Simulation summary

With transition-state theory on ωB97M-V//r2SCAN+rVV10, we obtain for the reaction O-H* + Hf(NMe2)4 → O-Hf(NMe2)3* + HNMe2 (Hf(NMe2)4 = tetrakis(dimethylamido)hafnium) at a full inhibitor layer of iodoethane (bound by EtI → C2H5* + I*; 1.7 per nm²), less one molecule per cell, on amorphous HfO2 with 6.7 OH per nm² (1.19 nm² cell, gas at 10 Pa) (remark: not checked against measurements; one patch of a glass that a learned potential made; other bonds change too; with estimated vibrations) a log10 of net reaction events per site per second at 150 °C, disregarding competing reactions of 4.1, a log10 of net reaction events per site per second at 250 °C, disregarding competing reactions of 4.1 and a log10 of net reaction events per site per second at 350 °C, disregarding competing reactions of 3.7.
Calculations on Si2Cl6 adsorbed on a full inhibitor layer of (dimethylamino)trimethylsilane (bound by SiMe3(NMe2) + H* → SiC3H9* + C2H7N; 0.7 per nm²) on methyl-functionalized amorphous SiO2 (model of SiOCH) with 2.8 Si-CH3/nm² and 1.4 OH/nm² (slab cell with a surface area of 1.45 nm²) with transition-state theory on ωB97M-V//r2SCAN+rVV10 (remark: not checked against measurements; one patch of a glass that a learned potential made; the slab may have a lower form; with estimated vibrations) yield a base-10 logarithm of the rate constant for desorption of the intact molecule in s⁻¹ at 250 °C of 12.7.
Calculations on O-vacancy defect near the interface between Si4O5N2 and Si(001) (0.3 Å into the amorphous Si4O5N2 from interface 1, total charge 0, reaction: Si-Si + HCl → Si-Cl + H-Si) with r²SCAN (remark: one path at one site in one model; only H's modes are counted; not checked against measurements) yield a zero-point vibrational energy (ZPVE) correction to the forward barrier height, with H of -0.088 eV, a ZPE correction to the forward barrier (D) of -0.062 eV, a zero-point energy correction to the reverse barrier for hydrogen of -0.106 eV, a ZPVE correction to the reverse reaction barrier with D of -0.075 eV, a zero-point energy correction to the reaction energy, with hydrogen of 0.018 eV and a reaction ZPE change, products minus reactants, with D of 0.013 eV.
With r2SCAN+rVV10//rev-vdW-DF2, we obtain for the reaction Ni(tmeda)Cl2* → Ni(CH3N(CH2)CH2CH2N(CH3)CH3)Cl2* + H* on Al/Ni-terminated NiAl(110) precovered with 12.2 Al per nm² (1.64 nm² cell, tmeda: tetramethylethylenediamine) (remark: the same calculation in rev-vdW-DF2 missed its lab check on clean surfaces' barriers; only an estimate, as no saddle converged; may be bound too weakly, as this method favours another spin) a transition-state level on the energy profile, with the gas-phase reactant as zero of -0.97 eV.
Calculations on the reaction MoO2Cl2* + SiH3* → MoO2Cl* + SiH3Cl* on Mo/Si-terminated tetragonal MoSi2(110) with harmonic transition-state theory on r2SCAN+rVV10//rev-vdW-DF2 (remark: the same calculation in rev-vdW-DF2 missed its lab check on barriers) yield a log10 of the forward reaction rate per site in s⁻¹ at unit coverages and 200 °C of 5.4, a log10 of the forward reaction rate per site in s⁻¹ at unit coverages and 300 °C of 6.9, a log10 of the forward reaction rate per site in s⁻¹ at unit coverages and 400 °C of 7.9 and a common logarithm of the rate constant of the back reaction in s⁻¹ per site, at 300 °C and unit coverages of 8.1.
Calculations on CHCO* → CH* + CO* on Mo(321) with optB88-vdW//rev-vdW-DF2 (remark: the same calculation in rev-vdW-DF2 missed its lab check; the saddle has no imaginary mode on a rigid slab) yield a reaction barrier measured from the adsorbed reactant of 0.77 eV.
Calculations on an O atom (bonded to 2 In and 1 Ga; 3.43 Å from the defect) at interstitial H (charge -1; as a hydroxyl; nearest metals Ga at 2.4 Å, Zn at 2.6 Å, In at 2.8 Å, Ga at 3.1 Å and Zn at 3.3 Å) in InGaZnO4 in the amorphous state with HSE06 on r2SCAN geometries (remark: such values missed their lab check; a learned potential made the glass; metals trap two of the electrons, and in HSE06 such forms are almost never as stable as charge +1; includes a lasting rearrangement of the glass) yield an electric quadrupole coupling constant C_Q of the O-17 nucleus of 4.39 MHz.
Calculations on the dissociation of TeOCl2 into TeCl2 and O in the gas phase with CCSD(T)//ωB97X-D3(BJ) (remark: not checked against measurements) yield a bond dissociation energy at 0 K of 3.77 eV.